DFT results

## ScRu2Si (space group Cmcm)
r2SCAN results
remark: metallic, and in good metals electrons carry most of the heat
bulk-to-shear modulus ratio: 2.20
P-wave velocity VP: 6.31 km/s
S-wave velocity VS: 3.36 km/s
mean sound velocity vm: 3.75 km/s
Debye temperature: 455 K
κL,min: 1.2 W/m-K

## tetragonal Ag2CuMg (space group I4/mmm)
r2SCAN results
remark: metallic, and in good metals electrons carry most of the heat
bulk-to-shear modulus ratio: 3.11
P-wave velocity VP: 4.14 km/s
S-wave velocity VS: 1.97 km/s
mean sound velocity vm: 2.21 km/s
Debye temperature: 261 K
κL,min: 0.71 W/m-K

## hexagonal Fe3GaGe2 (space group P6/mmm)
r2SCAN results
remark: metallic, and in good metals electrons carry most of the heat
bulk-to-shear modulus ratio: 1.65
P-wave velocity VP: 5.64 km/s
S-wave velocity VS: 3.27 km/s
mean sound velocity vm: 3.63 km/s
Debye temperature: 442 K
κL,min: 1.1 W/m-K

## monoclinic SbSe7Sn4 (space group Cm)
r2SCAN+rVV10 results
remark: metallic, and in good metals electrons carry most of the heat
bulk-to-shear modulus ratio: 2.04
P-wave velocity VP: 3.09 km/s
S-wave velocity VS: 1.68 km/s
mean sound velocity vm: 1.88 km/s
Debye temperature: 186 K
κL,min: 0.40 W/m-K